harmonic transition-state theory on r2SCAN+rVV10//rev-vdW-DF2 run on the reaction CH3* → CH2* + H* on Ni/Si-terminated NiSi(010) (axes b < a < c) (remark: the same calculation in rev-vdW-DF2 missed its lab check on barriers) finished: log10 of the forward rate coefficient in s⁻¹ at 200 °C = -2.6, log10 of the forward rate coefficient in s⁻¹ at 300 °C = 0.0, log10 of the forward rate coefficient in s⁻¹ at 400 °C = 1.9, 300 °C reverse rate constant per site at unit coverages, log10(k/s⁻¹) = -1.3